First-principles data

As measured, TlTe (tetragonal, I4/mcm) has a density of 8.42 g/cm³.
Task: estimate the r2SCAN+rVV10 result for cubic TlTe (space group #225).
Answer: density 8.69 g/cm³, energy above competing phases 55 meV/atom, cohesive energy 2.65 eV/atom and states at Fermi level 0.50 per eV per atom

Task: estimate the r2SCAN result for monoclinic Sr2Bi2CuTi3O12 (space group #5).
Answer: density 6.64 g/cm³, energy above competing phases 45 meV/atom and cohesive energy 5.60 eV/atom

Task: estimate the r2SCAN result for ScReC2 (space group P63/mmc).
Answer: density 9.90 g/cm³, energy above competing phases 1 meV/atom, cohesive energy 7.15 eV/atom and states at Fermi level 0.05 per eV per atom

Q: What does r2SCAN give for monoclinic Cs4Hg3Zn3Ge2Se12 (space group #5)?
A: The density is 5.34 g/cm³, the energy above competing phases is 10 meV/atom and the cohesive energy is 2.75 eV/atom.

Task: estimate the r2SCAN+U result for KNiO2 (space group I-42d).
Answer: density 3.63 g/cm³ and energy above competing phases 67 meV/atom

Q: What does r2SCAN give for cubic Ta3MnFe8Al4 (space group #221)?
A: The density is 9.74 g/cm³, the energy above competing phases is 55 meV/atom and the cohesive energy is 5.13 eV/atom.

Q: What does r2SCAN give for hexagonal CuSnNb3S6 (space group #173)?
A: The density is 5.03 g/cm³, the energy above competing phases is 105 meV/atom and the cohesive energy is 4.98 eV/atom.

Q: What does r2SCAN give for rhombohedral AgPa3N4Se2 (space group #160)?
A: The density is 9.32 g/cm³, the energy above competing phases is 15 meV/atom and the cohesive energy is 6.33 eV/atom.

Q: What does r2SCAN give for cubic Ra2AuP (space group #225)?
A: The density is 8.52 g/cm³, the energy above competing phases is 29 meV/atom and the cohesive energy is 3.37 eV/atom.

Experiment gives GaO(OH) (orthorhombic, Pnma) a density of 5.23 g/cm³ (298 K).
Q: What does r2SCAN+rVV10 give for β-GaO(OH) (space group #31)?
A: The density is 5.47 g/cm³, the energy above competing phases is 10 meV/atom and the cohesive energy is 4.54 eV/atom.

Task: estimate the r2SCAN+U result for triclinic MgNiP2O7 (space group #1).
Answer: density 3.62 g/cm³ and energy above competing phases 22 meV/atom

Q: What does r2SCAN+rVV10 give for Cs4Te2Se3S (space group Pm)?
A: The density is 4.69 g/cm³, the energy above competing phases is 11 meV/atom and the cohesive energy is 2.96 eV/atom.

Q: What does r2SCAN+rVV10 give for monoclinic In4SeS4 (space group #12)?
A: The density is 5.34 g/cm³, the cohesive energy is 3.50 eV/atom and the states at Fermi level is 0.22 per eV per atom.

Task: estimate the r2SCAN+U result for Ba4SrFeSb2O12 (space group Aea2).
Answer: density 6.32 g/cm³ and energy above competing phases 32 meV/atom

Task: estimate the r2SCAN result for tetragonal LiAgAl2Te4 (space group #82).
Answer: density 4.64 g/cm³, energy above competing phases -1 meV/atom and cohesive energy 3.24 eV/atom

Q: What does r2SCAN+rVV10 give for orthorhombic Cs2GeCl4 (space group #62)?
A: The density is 3.36 g/cm³ and the cohesive energy is 3.35 eV/atom.